DFT results

Formula & Method & Remark & Adsorption energy at the step's foot, from the free atom (negative if bound) [eV] \\
\hline
Ti/Pd(111) (single adatom, B step, triangular microfacet) & r2SCAN+rVV10 & this method missed its lab check on metal adatoms; the adatom is metastable, as it's lower once it enters or rearranges the surface; the slab's magnetism may be an artefact & -6.821 \\